Relaxed structures from a DFT study of a Ge dangling bond (backed by two Ge and one O) near the interface of Al2O3 on Ge(001)

They can include metastable forms and reference structures, such as a clean host or a free molecule. Learned potentials proposed many of the starting structures, and made any amorphous part.

A reaction's end (Al52Ge96H5O91, net moment 1 μB), relaxed in r2SCAN:
244
Lattice="11.3521 0 0 0 11.3521 0 0.9681 0.4424 29.8057" pbc="T T T"
O 8.518 8.748 0.079
Ge 5.014 10.578 0.41
Ge 2.056 1.956 0.515
Ge 4.393 4.231 0.484
Ge 7.471 1.426 0.681
Ge 10.588 4.884 0.723
Ge 1.071 6.543 0.813
Ge 7.456 7.446 0.831
Ge 9.874 9.709 0.874
Ge 3.35 0.322 1.883
Ge 5.97 2.936 1.915
Ge 0.29 3.036 1.904
Ge 3.073 5.742 1.956
Ge 5.824 8.804 1.964
Ge 8.843 5.855 2.095
Ge 0.234 8.473 2.074
Ge 8.768 0.068 2.182
Ge 1.751 10.13 3.21
Ge 4.464 7.264 3.325
Ge 10.279 1.561 3.378
Ge 7.333 4.415 3.363
Ge 4.628 1.597 3.495
Ge 1.75 4.305 3.457
Ge 7.326 10.004 3.531
Ge 10.178 7.23 3.618
Ge 3.08 8.694 4.749
Ge 0.358 0.143 4.768
Ge 8.795 2.982 4.771
Ge 5.929 5.862 4.772
Ge 5.975 0.133 4.901
Ge 3.153 2.947 4.898
Ge 0.304 5.745 4.863
Ge 8.762 8.65 4.965
Ge 4.551 4.435 6.241
Ge 1.691 7.253 6.21
Ge 4.511 10.06 6.24
Ge 10.248 10.11 6.237
Ge 1.726 1.525 6.284
Ge 7.412 1.57 6.256
Ge 10.205 4.361 6.253
Ge 7.336 7.205 6.301
Ge 5.971 2.997 7.646
Ge 3.111 5.844 7.636
Ge 0.277 8.649 7.645
Ge 8.831 0.159 7.669
Ge 0.269 2.952 7.671
Ge 8.798 5.788 7.674
Ge 5.926 8.658 7.677
Ge 3.135 11.463 7.694
Ge 10.225 1.548 9.114
Ge 4.561 1.567 9.086
Ge 1.693 4.413 9.064
Ge 7.391 4.375 9.087
Ge 4.504 7.243 9.073
Ge 10.218 7.227 9.088
Ge 1.695 10.048 9.072
Ge 7.385 10.082 9.074
Ge 5.944 5.819 10.428
Ge 6 0.169 10.518
Ge 3.087 2.966 10.48
Ge 8.793 2.955 10.516
Ge 11.645 5.819 10.529
Ge 3.088 8.642 10.494
Ge 8.797 8.652 10.496
Ge 11.659 11.471 10.487
Ge 4.526 4.419 11.833
Ge 1.687 1.529 11.939
Ge 10.24 4.337 11.922
Ge 7.324 7.22 11.86
Ge 4.509 10.088 11.853
Ge 10.236 10.088 11.903
Ge 7.42 1.565 12.003
Ge 1.69 7.273 11.977
Ge 8.732 5.752 13.223
Ge 5.905 8.674 13.244
Ge 5.9 3.037 13.295
Ge 3.179 5.833 13.301
Ge 3.112 11.448 13.342
Ge 11.564 2.841 13.407
Ge 11.625 8.734 13.398
Ge 8.935 11.51 13.401
Ge 1.804 4.28 14.616
Ge 10.067 7.239 14.597
Ge 7.363 10.076 14.599
Ge 4.624 1.475 14.705
Ge 7.4 4.33 14.756
Ge 4.506 7.317 14.754
Ge 1.7 10.151 14.907
Ge 10.137 1.594 15.113
Ge 11.557 5.721 15.718
Ge 6.409 0.456 15.965
Ge 6.238 6.088 15.969
Ge 8.562 8.56 16.033
Ge 3.095 2.776 16.096
H 10.113 3.723 16.24
Ge 2.923 8.52 16.264
Ge 7.846 2.461 16.362
Ge 0.586 0.404 16.537
O 7.451 7.246 16.697
O 10.49 4.434 16.81
O 0.803 6.829 16.89
O 1.742 1.929 17.091
O 3.828 9.544 17.349
O 6.348 3.13 17.376
O 9.144 9.464 17.381
H 5.937 11.544 17.382
O 3.566 3.556 17.638
H 10.858 3.925 17.637
O 5.759 5.855 17.705
O 8.682 2.319 18.052
O 11.72 10.988 18.072
O 6.56 9.184 18.232
Al 5.233 4.24 18.384
Al 6.608 7.357 18.532
Al 1.866 3.165 18.562
Al 0.865 6.717 18.609
Al 4.865 9.278 18.683
O 11.342 3.131 18.884
O 1.648 5.068 18.855
Al 7.038 2.421 18.986
Al 8.363 9.368 18.989
O 1.307 8.288 19.142
O 5.782 1.275 19.234
O 10.693 6.157 19.431
O 8.134 7.569 19.419
Al 11.726 9.742 19.35
Al 9.826 2.201 19.548
O 5.028 7.722 19.515
O 6.597 3.969 19.715
O 4.343 4.761 19.823
O 10.087 9.144 19.834
O 4.506 10.409 19.987
Al 11.203 4.573 20.124
O 7.736 10.662 20.069
O 2.443 2.989 20.228
Al 6.057 11.315 20.259
O 8.099 1.896 20.364
Al 2.697 4.928 20.354
Al 9.762 7.432 20.36
O 10.269 0.699 20.554
O 9.803 3.68 20.738
O 1.371 10.679 20.682
Al 5.617 4.43 21.127
O 2.962 6.573 21.095
Al 3.11 10.477 21.097
Al 4.524 7.512 21.222
O 1.077 4.957 21.349
Al 8.56 11.65 21.377
Al 11.628 0.416 21.648
Al 8.41 3.1 21.646
O 5.664 6.143 21.651
O 11.185 7.389 21.748
O 8.78 6.974 21.848
Al 2.713 2.379 21.88
O 3.453 0.652 22.03
Al 1.415 6.628 21.959
O 3.508 8.981 22.003
O 6.292 11.543 22.028
O 4.553 3.311 22.058
O 6.251 8.524 22.104
O 0.961 1.877 22.326
O 7.255 4.206 22.34
Al 7.069 6.986 22.284
O 8.82 1.649 22.598
O 8.514 10.321 22.694
Al 4.911 0.597 23.08
Al 10.051 7.102 23.074
Al 6.769 9.864 23.128
O 11.275 10.871 23.156
O 2.569 3.237 23.503
O 1.739 6.709 23.622
Al 4.29 3.458 23.813
Al 3.853 9.054 23.759
O 5.109 10.368 23.87
O 7.375 6.435 23.956
Al 9.768 10.24 23.995
Al 0.892 2.681 24.058
Al 7.107 4.581 24.104
O 10.39 5.777 24.238
O 10.003 8.446 24.2
O 4.83 1.831 24.322
Al 8.864 1.823 24.312
O 10.292 2.888 24.438
O 4.449 7.594 24.391
O 5.3 4.767 24.525
O 7.372 2.758 24.58
O 2.587 10.004 24.64
Al 1.049 10.902 24.563
Al 12.138 5.914 24.739
O 7.139 9.11 24.848
O 9.024 11.555 25.015
O 1.315 1.222 25.061
O 0.876 4.227 25.191
Al 9.936 4.396 25.402
Al 4.903 6.335 25.442
Al 7.644 7.455 25.382
O 11.213 10.063 25.59
O 8.156 4.712 25.678
Al 10.72 8.245 25.956
Al 5.171 1.466 26.066
O 12.015 6.965 26.159
O 6.575 11.724 26.192
Al 7.302 3.24 26.339
Al 6.42 9.965 26.284
O 9.045 7.626 26.423
Al 3.244 10.131 26.366
O 3.722 0.565 26.457
O 6.341 6.872 26.477
O 2.767 3.082 26.662
O 3.77 5.867 26.719
Al 2.125 1.427 26.77
O 5.654 2.978 26.829
Al 8.389 11.668 26.754
O 8.511 2.142 26.917
Al 0.915 3.827 26.967
O 2.757 8.494 26.967
O 4.877 9.588 26.965
O 10.452 4.048 27.057
O 1.694 10.957 27.231
Al 2.147 6.82 27.278
O 7.912 9.951 27.338
Al 11.263 10.567 27.446
O 11.936 2.155 27.497
Al 3.472 4.335 27.613
O 9.979 11.736 27.596
O 10.713 8.901 27.666
Al 10.14 2.269 27.775
O 1.781 5.073 27.875
Al 8.982 8.656 27.959
Al 6.397 6.814 28.284
Al 3.884 8.603 28.438
O 6.239 5.177 28.875
O 8.002 7.445 28.905
H 5.539 10.539 28.861
O 2.616 1.349 28.982
O 2.553 7.315 28.978
Al 2.137 11.028 29
O 5.253 7.782 29.077
H 10.972 5.062 29.155
O 11.772 10.79 29.311
O 9.607 2.603 29.437
O 3.958 3.764 29.365
O 3.3 9.909 29.462
O 7.316 0.751 29.652

A reaction's end (Al52Ge96H5O91, net moment 1 μB), relaxed in r2SCAN:
244
Lattice="11.3521 0 0 0 11.3521 0 0.9681 0.4424 29.8057" pbc="T T T"
O 8.523 8.749 0.084
Ge 5.025 10.575 0.41
Ge 2.066 1.955 0.513
Ge 4.401 4.229 0.479
Ge 7.48 1.424 0.683
Ge 10.599 4.882 0.721
Ge 1.079 6.542 0.811
Ge 7.465 7.445 0.834
Ge 9.881 9.709 0.874
Ge 3.362 0.321 1.88
Ge 5.981 2.937 1.912
Ge 0.305 3.036 1.901
Ge 3.085 5.743 1.949
Ge 5.836 8.805 1.966
Ge 8.856 5.855 2.093
Ge 0.247 8.475 2.068
Ge 8.78 0.068 2.183
Ge 1.767 10.129 3.204
Ge 4.479 7.261 3.32
Ge 10.297 1.559 3.371
Ge 7.349 4.413 3.358
Ge 4.643 1.596 3.491
Ge 1.767 4.305 3.452
Ge 7.341 10.003 3.531
Ge 10.194 7.231 3.613
Ge 3.099 8.693 4.742
Ge 0.379 0.143 4.761
Ge 8.819 2.981 4.761
Ge 5.949 5.863 4.766
Ge 5.993 0.134 4.897
Ge 3.172 2.949 4.893
Ge 0.324 5.747 4.856
Ge 8.781 8.651 4.962
Ge 7.44 1.57 6.244
Ge 4.574 4.436 6.234
Ge 10.227 4.361 6.244
Ge 1.714 7.252 6.202
Ge 4.532 10.058 6.232
Ge 10.271 10.11 6.23
Ge 1.748 1.524 6.277
Ge 7.356 7.205 6.296
Ge 6.007 3 7.631
Ge 3.138 5.848 7.629
Ge 0.303 8.649 7.634
Ge 8.857 0.16 7.662
Ge 0.296 2.958 7.662
Ge 8.821 5.786 7.666
Ge 5.948 8.659 7.671
Ge 3.16 11.462 7.685
Ge 4.604 1.565 9.061
Ge 10.253 1.554 9.101
Ge 1.726 4.414 9.056
Ge 7.414 4.379 9.083
Ge 4.529 7.245 9.071
Ge 10.248 7.222 9.071
Ge 1.722 10.044 9.061
Ge 7.413 10.079 9.066
Ge 5.968 5.821 10.43
Ge 6.03 0.168 10.508
Ge 3.151 2.972 10.451
Ge 8.823 2.962 10.506
Ge 11.68 5.827 10.516
Ge 3.113 8.643 10.493
Ge 8.824 8.64 10.479
Ge 0.339 11.477 10.466
Ge 4.555 4.425 11.843
Ge 4.543 10.087 11.848
Ge 1.764 1.525 11.883
Ge 10.27 4.349 11.904
Ge 7.357 7.215 11.863
Ge 10.27 10.08 11.866
Ge 7.439 1.58 11.99
Ge 1.719 7.272 11.978
Ge 8.798 5.781 13.234
Ge 5.933 8.671 13.243
Ge 11.705 2.893 13.313
Ge 5.934 3.047 13.308
Ge 3.19 5.819 13.313
Ge 3.16 11.459 13.336
Ge 8.929 11.469 13.346
Ge 11.643 8.744 13.38
Ge 10.133 7.26 14.611
Ge 7.39 10.071 14.61
Ge 4.644 1.495 14.721
Ge 1.789 4.33 14.666
Ge 7.454 4.356 14.75
Ge 4.537 7.298 14.744
Ge 10.468 1.394 14.863
Ge 1.788 10.091 14.88
H 9.565 2.417 15.594
Ge 11.472 5.681 15.798
Ge 6.436 0.457 15.965
Ge 6.263 6.085 15.976
Ge 8.589 8.55 16.037
Ge 3.093 2.799 16.102
Ge 2.927 8.437 16.272
Ge 7.69 2.561 16.445
Ge 0.735 0.329 16.542
O 10.293 4.629 16.645
O 7.452 7.258 16.699
O 0.884 6.835 16.875
O 1.765 1.886 17.089
H 10.667 4.024 17.309
O 6.239 3.139 17.405
O 3.776 9.502 17.368
O 9.127 9.47 17.392
H 5.95 11.509 17.369
O 3.521 3.573 17.656
O 5.751 5.862 17.706
O 8.607 2.339 18.044
O 11.705 10.975 18.067
O 6.529 9.185 18.237
Al 5.172 4.272 18.41
Al 6.593 7.364 18.541
Al 1.809 3.137 18.582
Al 0.835 6.715 18.596
Al 4.833 9.265 18.693
O 11.343 3.048 18.935
O 1.584 5.043 18.875
Al 6.985 2.42 19.034
Al 8.346 9.37 18.999
O 5.745 1.262 19.249
O 1.285 8.281 19.151
O 10.67 6.17 19.43
O 8.112 7.576 19.428
Al 11.706 9.733 19.36
Al 9.812 2.21 19.541
O 5.008 7.711 19.525
O 6.547 3.977 19.725
O 4.303 4.79 19.847
O 10.066 9.146 19.843
O 4.477 10.4 19.991
Al 11.187 4.561 20.076
O 7.713 10.663 20.074
O 2.444 2.985 20.237
Al 6.032 11.299 20.268
O 8.076 1.901 20.368
Al 2.649 4.917 20.366
Al 9.743 7.429 20.367
O 10.237 0.696 20.557
O 9.765 3.702 20.713
O 1.349 10.681 20.683
Al 5.586 4.44 21.148
O 2.917 6.571 21.095
Al 3.085 10.473 21.105
Al 4.479 7.498 21.223
O 1.032 4.946 21.352
Al 8.54 11.657 21.38
Al 11.601 0.42 21.646
Al 8.399 3.114 21.646
O 5.63 6.149 21.676
O 11.154 7.395 21.757
Al 2.695 2.374 21.886
O 8.753 6.973 21.855
O 3.432 0.646 22.04
Al 1.373 6.615 21.959
O 3.49 8.976 22.008
O 6.272 11.543 22.034
O 4.54 3.306 22.069
O 6.241 8.535 22.113
O 0.941 1.876 22.33
O 7.236 4.211 22.346
Al 7.043 6.994 22.295
O 8.805 1.662 22.598
O 8.498 10.332 22.702
Al 4.893 0.597 23.086
Al 10.022 7.102 23.081
Al 6.756 9.87 23.136
O 11.258 10.873 23.156
O 2.553 3.235 23.506
O 1.717 6.706 23.618
Al 4.272 3.457 23.822
Al 3.842 9.053 23.761
O 5.095 10.37 23.88
O 7.358 6.438 23.966
Al 9.753 10.243 23.999
Al 0.874 2.682 24.058
Al 7.093 4.582 24.111
O 10.371 5.78 24.249
O 9.982 8.448 24.206
O 4.816 1.832 24.328
Al 8.849 1.827 24.312
O 10.277 2.889 24.445
O 4.436 7.595 24.397
O 5.287 4.766 24.531
O 7.359 2.759 24.591
O 2.574 10.004 24.64
Al 1.037 10.902 24.559
Al 12.121 5.915 24.742
O 7.129 9.117 24.856
O 9.012 11.562 25.021
O 1.302 1.222 25.059
O 0.862 4.229 25.192
Al 9.922 4.398 25.409
Al 4.899 6.337 25.444
Al 7.636 7.462 25.387
O 11.203 10.064 25.59
O 8.143 4.713 25.687
Al 10.711 8.246 25.958
Al 5.16 1.47 26.07
O 12.007 6.966 26.163
O 6.565 11.73 26.202
Al 6.412 9.97 26.292
Al 7.29 3.243 26.35
O 9.037 7.628 26.43
Al 3.235 10.13 26.365
O 3.713 0.564 26.458
O 6.333 6.878 26.483
O 2.762 3.08 26.654
O 3.768 5.867 26.721
Al 2.115 1.427 26.76
O 5.637 2.984 26.837
Al 8.38 11.675 26.761
O 8.497 2.147 26.937
Al 0.91 3.828 26.967
O 2.753 8.493 26.966
O 4.87 9.591 26.973
O 10.446 4.049 27.063
O 1.687 10.957 27.23
Al 2.145 6.818 27.276
O 7.905 9.956 27.346
Al 11.257 10.57 27.444
O 11.932 2.156 27.496
Al 3.475 4.328 27.607
O 9.975 11.74 27.596
O 10.707 8.904 27.667
Al 10.136 2.272 27.778
O 1.782 5.07 27.875
Al 8.977 8.661 27.961
Al 6.396 6.817 28.288
Al 3.883 8.606 28.436
O 6.249 5.178 28.875
O 8.001 7.449 28.911
H 5.543 10.534 28.864
O 2.615 1.35 28.984
O 2.554 7.315 28.975
Al 2.135 11.03 28.997
O 5.249 7.782 29.081
H 10.979 5.058 29.156
O 11.77 10.794 29.309
O 9.619 2.603 29.446
O 3.965 3.762 29.362
O 3.296 9.909 29.462
O 7.327 0.748 29.653

A reaction's end (Al52Ge96H5O91, net moment 1 μB), relaxed in r2SCAN:
244
Lattice="11.3521 0 0 0 11.3521 0 0.9681 0.4424 29.8057" pbc="T T T"
O 8.528 8.758 0.072
Ge 5.032 10.592 0.41
Ge 2.072 1.973 0.508
Ge 4.405 4.244 0.476
Ge 7.48 1.436 0.678
Ge 10.598 4.896 0.73
Ge 1.08 6.555 0.814
Ge 7.467 7.457 0.832
Ge 9.882 9.72 0.877
Ge 3.358 0.333 1.874
Ge 5.977 2.947 1.913
Ge 0.3 3.042 1.898
Ge 3.082 5.751 1.955
Ge 5.833 8.815 1.964
Ge 8.851 5.866 2.098
Ge 0.243 8.486 2.077
Ge 8.775 0.081 2.184
Ge 1.761 10.145 3.212
Ge 4.472 7.275 3.325
Ge 10.288 1.574 3.378
Ge 7.34 4.427 3.362
Ge 4.633 1.608 3.493
Ge 1.755 4.316 3.456
Ge 7.333 10.017 3.534
Ge 10.186 7.244 3.622
Ge 3.079 8.698 4.747
Ge 0.363 0.152 4.766
Ge 8.796 2.988 4.766
Ge 5.933 5.87 4.772
Ge 5.979 0.145 4.904
Ge 3.159 2.958 4.899
Ge 0.313 5.759 4.868
Ge 8.768 8.664 4.969
Ge 4.557 4.445 6.246
Ge 10.205 4.373 6.249
Ge 1.7 7.265 6.225
Ge 4.511 10.067 6.237
Ge 10.254 10.126 6.243
Ge 1.729 1.536 6.285
Ge 7.418 1.585 6.262
Ge 7.339 7.216 6.301
Ge 3.119 5.847 7.645
Ge 0.27 8.656 7.65
Ge 3.134 0.115 7.694
Ge 8.833 0.171 7.675
Ge 0.271 2.967 7.668
Ge 5.969 3.003 7.653
Ge 8.795 5.795 7.677
Ge 5.927 8.669 7.677
Ge 4.559 1.568 9.091
Ge 10.227 1.57 9.117
Ge 1.697 4.418 9.07
Ge 7.386 4.385 9.097
Ge 4.519 7.249 9.083
Ge 10.208 7.236 9.096
Ge 1.686 10.061 9.075
Ge 7.383 10.093 9.077
Ge 5.997 0.172 10.524
Ge 3.069 2.946 10.481
Ge 8.789 2.969 10.527
Ge 5.956 5.83 10.458
Ge 11.636 5.819 10.525
Ge 3.083 8.648 10.487
Ge 8.771 8.651 10.501
Ge 11.656 11.495 10.493
Ge 4.52 4.399 11.818
Ge 10.235 4.356 11.939
Ge 7.334 7.225 11.922
Ge 4.497 10.09 11.853
Ge 10.203 10.117 11.878
Ge 1.672 1.538 11.983
Ge 7.415 1.57 12.009
Ge 1.68 7.278 11.966
Ge 5.911 3.056 13.297
Ge 3.137 5.786 13.276
Ge 8.778 5.769 13.289
Ge 5.848 8.661 13.267
Ge 11.615 8.778 13.348
Ge 11.507 2.841 13.439
Ge 3.118 11.442 13.358
Ge 8.915 11.507 13.417
Ge 1.77 4.256 14.647
Ge 10.11 7.332 14.635
Ge 7.299 10.091 14.594
Ge 4.638 1.487 14.698
Ge 7.446 4.307 14.774
Ge 4.483 7.208 14.751
Ge 1.643 10.176 14.908
Ge 10.099 1.61 15.16
Ge 11.71 5.905 15.732
Ge 6.404 0.481 15.988
Ge 6.257 6.043 15.978
Ge 8.509 8.593 16.021
Ge 3.103 2.76 16.108
Ge 2.801 8.393 16.133
Ge 7.92 2.443 16.371
Ge 0.554 0.413 16.572
O 7.461 7.224 16.686
O 1.3 6.99 16.857
O 10.5 4.952 17.028
O 1.765 1.895 17.115
H 5.836 11.467 17.346
O 6.377 3.129 17.389
H 10.818 4.104 17.442
O 9.096 9.493 17.373
O 3.567 9.127 17.491
O 3.575 3.538 17.651
O 5.761 5.842 17.713
H 10.299 5.522 17.847
O 8.712 2.328 18.076
O 11.726 10.965 18.095
O 6.481 9.145 18.2
Al 5.256 4.218 18.394
Al 6.596 7.334 18.534
Al 1.884 3.135 18.572
Al 1.029 6.751 18.622
Al 4.788 9.172 18.696
O 1.692 5.08 18.85
O 11.385 3.111 18.902
Al 7.055 2.418 18.992
Al 8.341 9.366 18.977
O 5.773 1.298 19.254
O 10.718 6.159 19.291
O 1.29 8.299 19.263
O 8.144 7.559 19.379
Al 11.71 9.764 19.401
Al 9.852 2.197 19.543
O 5.061 7.669 19.578
O 6.631 3.972 19.728
O 4.37 4.743 19.833
O 10.065 9.147 19.826
O 4.465 10.39 19.935
O 7.71 10.653 20.043
Al 11.234 4.552 20.098
O 2.464 2.994 20.242
Al 6.026 11.296 20.225
Al 9.766 7.434 20.332
O 8.111 1.887 20.368
Al 2.729 4.91 20.368
O 10.272 0.69 20.552
O 9.808 3.702 20.713
O 1.363 10.691 20.707
Al 5.641 4.412 21.139
O 2.979 6.56 21.105
Al 3.103 10.468 21.097
O 1.079 4.97 21.323
Al 4.548 7.497 21.279
Al 8.537 11.649 21.367
Al 8.428 3.099 21.64
Al 11.621 0.434 21.665
O 5.663 6.11 21.698
O 11.159 7.345 21.686
O 8.775 6.964 21.816
Al 2.732 2.371 21.889
Al 1.414 6.638 21.933
O 3.462 0.644 22.023
O 3.513 8.981 22.008
O 6.286 11.518 22
O 4.574 3.29 22.066
O 6.246 8.499 22.107
O 0.969 1.89 22.329
O 7.279 4.202 22.344
Al 7.075 6.964 22.291
O 8.833 1.646 22.594
O 8.509 10.314 22.68
Al 4.923 0.591 23.071
Al 10.045 7.089 23.053
Al 6.768 9.849 23.121
O 11.275 10.881 23.162
O 2.585 3.243 23.502
O 1.694 6.754 23.598
Al 4.308 3.45 23.821
Al 3.85 9.057 23.768
O 5.117 10.362 23.863
O 7.406 6.431 23.956
Al 9.766 10.235 23.985
Al 0.904 2.688 24.064
Al 7.121 4.575 24.108
O 10.389 5.77 24.221
O 10.019 8.44 24.172
O 4.841 1.819 24.319
Al 8.874 1.821 24.311
O 10.302 2.888 24.434
O 4.445 7.579 24.366
O 5.315 4.766 24.525
O 7.382 2.756 24.577
O 2.591 10.013 24.642
Al 1.051 10.909 24.572
Al 12.134 5.924 24.728
O 7.148 9.106 24.839
O 9.029 11.549 25.007
O 1.325 1.229 25.061
O 0.887 4.239 25.179
Al 9.94 4.396 25.396
Al 4.911 6.337 25.438
Al 7.658 7.455 25.381
O 11.216 10.06 25.588
O 8.163 4.71 25.679
Al 10.731 8.251 25.949
Al 5.184 1.46 26.066
O 12.02 6.969 26.149
O 6.588 11.721 26.187
Al 7.313 3.236 26.339
Al 6.432 9.962 26.281
O 9.06 7.633 26.414
Al 3.248 10.14 26.371
O 3.731 0.57 26.461
O 6.35 6.876 26.469
O 2.774 3.093 26.655
O 3.773 5.875 26.71
Al 2.137 1.437 26.78
O 5.667 2.972 26.823
Al 8.402 11.665 26.751
O 8.528 2.139 26.903
O 4.885 9.585 26.945
Al 0.92 3.836 26.961
O 10.46 4.054 27.048
O 2.761 8.499 26.959
O 1.7 10.964 27.229
Al 2.148 6.828 27.275
O 7.926 9.948 27.33
O 11.944 2.165 27.492
Al 11.274 10.566 27.452
Al 3.472 4.348 27.612
O 9.992 11.736 27.59
O 10.729 8.897 27.664
Al 10.15 2.272 27.773
O 1.783 5.084 27.867
Al 8.998 8.659 27.961
Al 6.411 6.818 28.28
Al 3.89 8.604 28.433
O 6.255 5.182 28.866
O 8.015 7.45 28.902
H 5.556 10.543 28.864
O 2.624 1.363 28.971
O 2.56 7.322 28.973
Al 2.147 11.041 29.002
O 5.262 7.786 29.063
H 10.982 5.08 29.16
O 3.969 3.783 29.348
O 11.782 10.796 29.309
O 9.613 2.611 29.428
O 3.312 9.919 29.444
O 7.334 0.759 29.639
